{"compound": "CeCoSb2", "space_group": "P4/nmm", "method": "DFT-LDA", "theoretical band gap [eV]": 0.00}
{"compound": "Pb3S2Se", "space_group": "P21/m", "system": "(010) surface, 12.0 Å film", "method": "r2SCAN meta-GGA", "ionization potential [eV]": 4.59}
{"compound": "K2NaBP2", "space_group": "C2/m", "system": "Rb substituting for K (6-fold site), 1 in 12", "method": "r2SCAN meta-GGA", "theoretical widest gap near the Fermi level [eV]": 2.136, "theoretical gap between filled and empty levels [eV]": 2.136}
{"compound": "TaNb2", "system": "(001) film, about 10 Å thick, with V for the outermost Nb", "method": "r2SCAN meta-GGA", "work function [eV]": 3.49}
{"compound": "FeIr2Rh", "space_group": "I-4m2", "system": "(100) slab, 5.6-Å-thick slab", "method": "optB88-vdW", "remark": "doubtful: it includes the strain energy of another functional's geometry", "surface energy [J/m²]": 3.02}
{"compound": "Be2Cu4SnGeS8", "space_group": "C2", "method": "SCAN0", "median energy of the optical transitions [eV]": 7.403}
{"compound": "Ag3Sn", "space_group": "P6_3/mmc", "method": "r2SCAN meta-GGA", "bulk modulus [GPa]": 88}
{"compound": "TiS3", "system": "neutral Ti_S center (3-fold site) in a sheet, periodic cell with 32 atoms", "method": "HSE06 hybrid DFT", "remark": "doubtful", "electron affinity [eV]": 4.61}
{"compound": "CaAuAl", "space_group": "P4/nmm", "system": "(100) slab, 19.3-Å-thick slab", "method": "r2SCAN meta-GGA", "surface energy [J/m²]": 0.99}
{"compound": "LaAg4Al2", "space_group": "I4/mmm", "system": "(100) surface, 10.4 Å film", "method": "r2SCAN meta-GGA", "mean distance to the nearest neighbour [Å]": 2.780, "distance between the film's outermost nuclei [Å]": 9.649, "shortest distance between two atoms [Å]": 2.678}
{"compound": "ZrMoN2", "space_group": "R-3", "system": "Hf_Zr center (site 2 of 2), substitution level 1/12", "method": "HSE06 hybrid DFT", "density of states within about 0.4 eV of the Fermi level [states/eV per atom]": 0.217}
{"compound": "MgGa5", "space_group": "C2/m", "system": "(110) slab, 7.3-Å-thick slab", "method": "r2SCAN meta-GGA", "remark": "doubtful: it includes the strain energy of another functional's geometry", "surface energy [J/m²]": 0.41}
{"compound": "Zn2CdS3", "space_group": "Cmc2_1", "system": "(110) slab, 17.5-Å-thick slab", "method": "DFT (PBEsol)", "electron affinity [eV]": 4.03}
{"compound": "Cs2HfCl4Br2", "space_group": "C2/m", "system": "(100) slab, 12.7-Å-thick slab", "method": "HSE06 hybrid DFT", "electron affinity [eV]": 1.88}
{"compound": "HfZr3Sb2P2", "space_group": "P3m1", "system": "(11-20) slab, 3.8-Å-thick slab", "method": "PET-OMat-S (machine-learned potential)", "remark": "doubtful", "surface energy [J/m²]": 1.08}
{"compound": "AgBiW2O8", "space_group": "I-4", "system": "neutral O_i center, 24-atom simulation cell, with respect to the elemental phases", "method": "r2SCAN meta-GGA", "remark": "doubtful", "defect formation energy [eV]": 2.41}
{"compound": "Ta3Nb4C7", "space_group": "R-3m", "method": "vdW-DF2", "density of states within about 0.4 eV of the Fermi level [states/eV per atom]": 0.351}
{"compound": "La2Ti2O7", "space_group": "C2/m", "system": "(110) surface, 5.8 Å film", "method": "HISS", "electron affinity [eV]": 1.82}
{"compound": "SrTa2O6", "system": "(010)-oriented film, approximately 8 Å thick, indexed in the unit cell of the ordered structure", "method": "sX-LDA", "ionization potential [eV]": 7.81}
{"compound": "ScZrNi2", "space_group": "Fm-3m", "method": "HSE06 hybrid DFT", "density of states within about 0.4 eV of the Fermi level [states/eV per atom]": 0.578}
{"compound": "Mg3Zn4CdS2Se2Te4", "space_group": "P1", "method": "r2SCAN meta-GGA", "energy of formation [eV per atom]": -0.91}
{"compound": "B3PN2", "space_group": "Cmcm", "method": "r²SCAN+rVV10", "mean electron mass [electron masses]": 0.61}
{"compound": "TiCu5Au4", "space_group": "C2/m", "method": "EAM (force field)", "transverse speed of sound in a polycrystal [km/s]": 1.463, "elastic Debye temperature [K]": 201.8}
{"compound": "Cu8P", "space_group": "I4/mmm", "system": "neutral V_Cu center (next to 11 Cu and 1 P), P-rich limit, 27-atom supercell", "method": "vdW-DF", "remark": "doubtful: it includes the strain energy of another functional's geometry", "defect formation energy [eV]": 0.64}
{"compound": "anti-ReO3 Cu3N", "system": "S_N center, substitution level 1/8", "method": "HSE06 hybrid DFT", "theoretical gap between filled and empty levels [eV]": 0.000}
{"compound": "Pb4SnS5", "space_group": "C2/m", "system": "(010) slab, 8.3-Å-thick slab", "method": "HSE06 hybrid DFT", "electron affinity [eV]": 3.06}
{"compound": "SrCa4Mg", "space_group": "P4/mmm", "method": "DFT (PBEsol)", "volume [Å³ per atom]": 39.1}
{"compound": "CaInB2O6", "space_group": "R-3", "system": "C_B center, substitution level 1/8", "method": "r2SCAN meta-GGA", "lattice constant a [Å]": 4.914, "lattice constant c [Å]": 16.51, "mean distance from the doped site to its 3 nearest neighbours [Å]": 1.284, "change in volume per atom [%]": -0.266}
{"compound": "Cu2NiO3", "space_group": "Pmmn", "method": "HSE06 hybrid DFT", "remark": "not the ground state", "net moment [μB per atom]": 0.67}
{"compound": "TeAsCl", "space_group": "P3m1", "system": "ultrathin sheet, 1L", "method": "LDA+SOC", "remark": "doubtful: it includes the strain energy of another functional's geometry", "energy of formation [eV per atom]": -0.34}
{"compound": "Ta4NiP", "space_group": "P4/mcc", "system": "(101) slab, 7.6-Å-thick slab", "method": "DFT-LDA", "work function [eV]": 4.06}
{"compound": "Zr10Ga6N", "space_group": "P-31m", "system": "neutral N-on-Ga antisite, 34-atom cell", "method": "r2SCAN meta-GGA", "density of states within about 0.4 eV of the Fermi level [states/eV per atom]": 0.715}